Formula, System, Theory, Remark, Result
amorphous InGaZnO4 (cooled at 3 K/ps), "O atom (bonded to 2 In and 1 Ga; to 3 In and 1 Ga without the defect; 3.06 Å from the defect) at interstitial H (charge +1; as a hydroxyl; nearest metals Ga at 2.4 Å, In at 2.6 Å, Zn at 2.7 Å, Zn at 2.7 Å and Ga at 2.9 Å)", r2SCAN, such values missed their lab check; a learned potential made the glass, ¹⁷O NMR quadrupolar coupling parameter C_Q 5.86 MHz; asymmetry parameter η of the electric field gradient tensor 0.56
amorphous In-Ga mixed oxide with a molar In-to-Ga ratio of 1:2, "O atom (bonded to 2 In and 2 Ga at 1.86 to 2.33 Å), pristine structure from quench run 1", r2SCAN, such values missed their lab check; a learned potential made the glass, ¹⁷O NMR quadrupolar coupling parameter C_Q 3.07 MHz; asymmetry parameter η of the electric field gradient tensor 0.59
a-InGaZnO (In:Ga:Zn = 1:1:2), "O atom (bonded to 1 In, 1 Ga and 2 Zn; 3.13 Å from the defect) at interstitial H (charge -1; as a hydroxyl; nearest metals Zn at 2.3 Å, Zn at 2.3 Å, Ga at 2.5 Å, Ga at 2.8 Å and In at 3.0 Å)", LAK on r2SCAN geometries, "such values missed their lab check; a learned potential made the glass; metals trap two of the electrons, and in HSE06 such forms are almost never as stable as charge +1", ¹⁷O NMR quadrupolar coupling parameter C_Q -1.90 MHz
a-InGaZnO (In:Ga:Zn = 2:1:1), "O atom (bonded to 3 In and 1 Zn; 3.26 Å from the defect) at an O vacancy (charge 0; the missing O was bonded to 3 In and 1 Zn; nearest metals Zn at 1.7 Å, In at 2.1 Å, In at 2.1 Å, In at 2.6 Å and In at 3.5 Å)", r2SCAN, such values missed their lab check; a learned potential made the glass, ¹⁷O NMR quadrupolar coupling parameter C_Q -3.32 MHz; asymmetry parameter η of the electric field gradient tensor 0.71
a-InGaZnO (In:Ga:Zn = 1:3:2), "O atom (bonded to 1 In and 2 Ga; 2.96 Å from the defect) at interstitial H (charge -1; as H on metal; nearest metals In at 1.8 Å, Zn at 2.0 Å, In at 2.8 Å, Ga at 2.9 Å and Zn at 3.2 Å)", HSE06 on r2SCAN geometries, such values missed their lab check; a learned potential made the glass; usually not the lowest form at this charge, ¹⁷O NMR quadrupolar coupling parameter C_Q 5.29 MHz
a-InGaZnO (In:Ga:Zn = 1:4:1), "O atom (bonded to 3 Ga; 3.56 Å from the defect) at an O vacancy (charge 0; the missing O was bonded to 3 Ga; nearest metals Ga at 1.4 Å, Ga at 1.6 Å, Ga at 2.1 Å, Ga at 2.8 Å and Ga at 3.4 Å)", r2SCAN, such values missed their lab check; a learned potential made the glass, ¹⁷O NMR quadrupolar coupling parameter C_Q 5.90 MHz; asymmetry parameter η of the electric field gradient tensor 0.26
a-InGaZnO (In:Ga:Zn = 3:1:2), "O atom (neighbours Ga at 1.87 Å (which has 4 O), In at 2.17 Å (5 O), In at 2.17 Å (5 O); 2.91 Å from the defect) at an O vacancy (charge +2; the missing O was bonded to 1 In, 1 Ga and 2 Zn; nearest metals Zn at 2.3 Å, In at 2.7 Å, Zn at 2.7 Å, Ga at 2.9 Å and Ga at 3.3 Å)", LAK on r2SCAN geometries, such values missed their lab check; a learned potential made the glass, ¹⁷O NMR quadrupolar coupling parameter C_Q 3.46 MHz; asymmetry parameter η of the electric field gradient tensor 0.37
amorphous In-Ga-Zn oxide (In:Ga:Zn = 2:1:2), "O atom (neighbours In at 2.06 Å (which has 4 O), In at 2.09 Å (5 O), In at 2.25 Å (6 O), In at 2.54 Å (7 O); 2.5 Å from the defect) at an O vacancy holding one H (charge +1; as H on metal; the missing O was bonded to 3 In; nearest metals In at 2.1 Å, In at 2.1 Å, In at 2.6 Å, In at 3.3 Å and Zn at 3.5 Å)", LAK on r2SCAN geometries, such values missed their lab check; a learned potential made the glass, ¹⁷O NMR quadrupolar coupling parameter C_Q 2.65 MHz; asymmetry parameter η of the electric field gradient tensor 0.43
amorphous In-Ga mixed oxide with a molar In-to-Ga ratio of 3:1, "O atom (bonded to 4 In; 2.55 Å from the defect) at interstitial H (charge -1; as a hydroxyl; nearest metals In at 2.6 Å, Ga at 2.6 Å, In at 2.8 Å, In at 2.8 Å and In at 3.1 Å)", r2SCAN, "such values missed their lab check; a learned potential made the glass; it may ionize in a larger cell; metals trap two of the electrons, and in HSE06 such forms are almost never as stable as charge +1; includes a lasting rearrangement of the glass", ¹⁷O NMR quadrupolar coupling parameter C_Q 2.46 MHz; asymmetry parameter η of the electric field gradient tensor 0.24
amorphous In-Ga mixed oxide with a molar In-to-Ga ratio of 1:1, "O atom (bonded to 1 In and 2 Ga; 3.51 Å from the defect) at an O vacancy holding one H (charge -1; as H on metal; the missing O was bonded to 1 In and 2 Ga; nearest metals In at 1.5 Å, Ga at 1.7 Å, Ga at 2.7 Å, Ga at 3.5 Å and In at 3.7 Å)", LAK on r2SCAN geometries, "such values missed their lab check; a learned potential made the glass; metals trap two of the electrons, and in HSE06 such forms are almost never as stable as charge +1", ¹⁷O NMR quadrupolar coupling parameter C_Q 4.17 MHz
amorphous In-Ga-Zn oxide (In:Ga:Zn = 1:3:6), "O atom (bonded to 1 Ga and 2 Zn at 1.83 to 1.95 Å), defect-free, quenched sample 2", HSE06 on r2SCAN geometries, "such values missed their lab check; a learned potential made the glass; the sign means little, as η is near 1", ¹⁷O NMR quadrupolar coupling parameter C_Q 4.15 MHz
amorphous In-Ga-Zn oxide (In:Ga:Zn = 5:1:3), "O atom (bonded to 3 In and 1 Zn; 3.44 Å from the defect) at an O vacancy (charge +2; the missing O was bonded to 1 Ga and 2 Zn; nearest metals Zn at 2.4 Å, Zn at 2.5 Å, Ga at 2.7 Å, In at 2.9 Å and Ga at 3.4 Å)", HSE06 on r2SCAN geometries, such values missed their lab check; a learned potential made the glass, ¹⁷O NMR quadrupolar coupling parameter C_Q 2.42 MHz
a-InGaZnO (In:Ga:Zn = 3:2:1), "O atom (neighbours Ga at 1.82 Å (which has 4 O), In at 2.04 Å (4 O), In at 2.18 Å (5 O); 2.54 Å from the defect) at an O vacancy holding one H (charge +1; as H on metal; the missing O was bonded to 3 In and 1 Ga; nearest metals In at 1.9 Å, In at 2.2 Å, In at 2.6 Å, Ga at 2.7 Å and In at 3.8 Å)", r2SCAN, such values missed their lab check; a learned potential made the glass, ¹⁷O NMR quadrupolar coupling parameter C_Q 5.80 MHz; asymmetry parameter η of the electric field gradient tensor 0.45
a-InGaZnO (In:Ga:Zn = 1:1:4), "O atom (neighbours Zn at 1.93 Å (which has 4 O), Zn at 1.96 Å (4 O), Zn at 1.98 Å (3 O), Zn at 2.01 Å (4 O); 2.6 Å from the defect) at an O vacancy holding one H (charge +1; as H on metal; the missing O was bonded to 1 In and 3 Zn; nearest metals Zn at 1.7 Å, Zn at 1.9 Å, In at 2.2 Å, Zn at 2.5 Å and Ga at 3.6 Å)", HSE06 on r2SCAN geometries, such values missed their lab check; a learned potential made the glass, ¹⁷O NMR quadrupolar coupling parameter C_Q 1.73 MHz; asymmetry parameter η of the electric field gradient tensor 0.21
amorphous In-Ga-Zn oxide (In:Ga:Zn = 10:1:1), "O atom (bonded to 2 In, 1 Ga and 1 Zn; 3.90 Å from the defect) at interstitial H (charge +1; as a hydroxyl; nearest metals In at 2.5 Å, In at 2.6 Å, In at 2.7 Å, In at 2.9 Å and In at 3.1 Å)", r2SCAN, such values missed their lab check; a learned potential made the glass; includes a lasting rearrangement of the glass, ¹⁷O NMR quadrupolar coupling parameter C_Q 2.68 MHz; asymmetry parameter η of the electric field gradient tensor 0.51
non-crystalline In2O3, "O atom (bonded to 4 In; 2.92 Å from the defect) at an O vacancy (charge +2; the missing O was bonded to 4 In; nearest metals In at 2.0 Å, In at 2.4 Å, In at 2.5 Å, In at 2.7 Å and In at 3.2 Å)", HSE06 on r2SCAN geometries, such values missed their lab check; a learned potential made the glass; includes a lasting rearrangement of the glass, ¹⁷O NMR quadrupolar coupling parameter C_Q 2.76 MHz
a-InGaZnO (In:Ga:Zn = 4:2:3), "O atom (bonded to 2 In and 2 Zn; 2.58 Å from the defect) at an O vacancy holding two H (charge 0; as two H on metals; the missing O was bonded to 3 In; nearest metals In at 1.9 Å, In at 2.2 Å, In at 2.3 Å, Zn at 2.9 Å and Zn at 3.2 Å)", r2SCAN, such values missed their lab check; a learned potential made the glass, ¹⁷O NMR quadrupolar coupling parameter C_Q 1.99 MHz; asymmetry parameter η of the electric field gradient tensor 0.43
amorphous In-Zn mixed oxide with a molar In-to-Zn ratio of 1:3, "O atom (neighbours Zn at 1.90 Å (which has 4 O), Zn at 1.92 Å (4 O), Zn at 2.01 Å (4 O), In at 2.36 Å (6 O); H at 2.27 Å; 2.27 Å from the defect) at interstitial H (charge -1; as H on metal; nearest metals Zn at 1.6 Å, Zn at 1.7 Å, In at 2.7 Å, Zn at 2.7 Å and In at 2.8 Å)", HSE06 on r2SCAN geometries, such values missed their lab check; a learned potential made the glass; usually not the lowest form at this charge, ¹⁷O NMR quadrupolar coupling parameter C_Q 3.15 MHz; asymmetry parameter η of the electric field gradient tensor 0.43
a-InGaZnO (In:Ga:Zn = 2:2:1), "O atom (bonded to 1 In, 1 Ga and 1 Zn at 1.83 to 2.13 Å) (the higher in coupling of 2 such), pristine structure from quench run 1", r2SCAN, such values missed their lab check; a learned potential made the glass, ¹⁷O NMR quadrupolar coupling parameter C_Q 5.37 MHz; asymmetry parameter η of the electric field gradient tensor 0.17
a-InGaZnO (In:Ga:Zn = 4:1:1), "O atom (bonded to 1 In, 1 Ga and 1 Zn; 3.08 Å from the defect) at an O vacancy (charge 0; the missing O was bonded to 1 In, 1 Ga and 2 Zn; nearest metals Ga at 1.6 Å, In at 1.7 Å, Zn at 2.4 Å, Zn at 2.5 Å and Zn at 3.5 Å)", r2SCAN, such values missed their lab check; a learned potential made the glass, ¹⁷O NMR quadrupolar coupling parameter C_Q -3.71 MHz; asymmetry parameter η of the electric field gradient tensor 0.85
amorphous Ga-Zn mixed oxide with a molar Ga-to-Zn ratio of 1:5, "O atom (bonded to 1 Ga and 3 Zn; 3.37 Å from the defect) at interstitial H (charge -1; as H on metal; nearest metals Zn at 1.6 Å, Zn at 2.7 Å, Zn at 2.8 Å, Zn at 3.0 Å and Zn at 3.2 Å)", LAK on r2SCAN geometries, such values missed their lab check; a learned potential made the glass; usually not the lowest form at this charge; includes a lasting rearrangement of the glass, ¹⁷O NMR quadrupolar coupling parameter C_Q -2.61 MHz
a-InGaZnO (In:Ga:Zn = 3:1:1), "O atom (neighbours Zn at 1.93 Å (which has 4 O), Zn at 1.94 Å (4 O), Zn at 1.96 Å (4 O), In at 2.09 Å (5 O); 2.98 Å from the defect) at an O vacancy (charge +2; the missing O was bonded to 2 In and 2 Zn; nearest metals Zn at 2.2 Å, Zn at 2.7 Å, In at 2.9 Å, Ga at 3.1 Å and Ga at 3.1 Å)", r2SCAN, such values missed their lab check; a learned potential made the glass, ¹⁷O NMR quadrupolar coupling parameter C_Q 2.57 MHz; asymmetry parameter η of the electric field gradient tensor 0.33
a-InGaZnO (In:Ga:Zn = 5:1:6), "O atom (bonded to 1 In and 2 Zn at 1.92 to 2.09 Å), pristine structure from quench run 1", r2SCAN with semicore states, such values missed their lab check; a learned potential made the glass, ¹⁷O NMR quadrupolar coupling parameter C_Q 3.97 MHz
a-InGaZnO (In:Ga:Zn = 1:2:1), "O atom (of a hydroxyl; neighbours Ga at 1.85 Å (which has 4 O), In at 2.11 Å (6 O); H at 1.003 Å; 1.0 Å from the defect) at interstitial H (charge +1; as a hydroxyl; nearest metals Ga at 2.5 Å, Ga at 2.5 Å, In at 2.6 Å, Ga at 2.9 Å and Ga at 3.3 Å)", r2SCAN, such values missed their lab check; a learned potential made the glass, ¹⁷O NMR quadrupolar coupling parameter C_Q 5.47 MHz; asymmetry parameter η of the electric field gradient tensor 0.70
a-InGaZnO (In:Ga:Zn = 2:1:3), "O atom (bonded to 1 Ga and 2 Zn at 1.84 to 2.09 Å), pristine structure from quench run 2", r2SCAN with semicore states, such values missed their lab check; a learned potential made the glass, ¹⁷O NMR quadrupolar coupling parameter C_Q -3.46 MHz
amorphous In-Zn mixed oxide with a molar In-to-Zn ratio of 1:1, "O atom (bonded to 1 In and 3 Zn at 1.92 to 2.21 Å), pristine structure from quench run 4", HSE06 on r2SCAN geometries, such values missed their lab check; a learned potential made the glass, ¹⁷O NMR quadrupolar coupling parameter C_Q 2.82 MHz
non-crystalline Ga2O3, "O atom (bonded to 3 Ga; 3.22 Å from the defect) at an O vacancy holding one H (charge -1; as H on metal; the missing O was bonded to 3 Ga; nearest metals Ga at 1.7 Å, Ga at 1.9 Å, Ga at 2.3 Å, Ga at 3.4 Å and Ga at 3.6 Å)", HSE06 on r2SCAN geometries, "such values missed their lab check; a learned potential made the glass; metals trap two of the electrons, and in HSE06 such forms are almost never as stable as charge +1", ¹⁷O NMR quadrupolar coupling parameter C_Q 4.90 MHz